Within DFT-LDA, Bi1 Mn2 O6 Sr1 in I4mm (spin polarisation off) is found to have a density of states within about 0.2 eV of the Fermi energy of 1.144 states/eV per atom and an energy relative to the FM-initialized state of 715.7 meV per Mn atom.
Hf1 Mo1 N2 in P-3m1 ((0001) biaxial strain, ε = +3%) was studied in DFT (PBE) (remark: doubtful), where its density of states within about 0.2 eV of the Fermi energy equals 0.384 states/eV per atom and its average Fermi velocity equals 3.249 10⁵ m/s.
Within WC, iridium ditelluride in Pnnm is found to have a density of states within about 0.2 eV of the Fermi energy of 0.817 states/eV per atom.
Within MS2, Hf2 Ni1 Si4 Zr1 in Pm is found to have a density of states within about 0.2 eV of the Fermi energy of 0.495 states/eV per atom.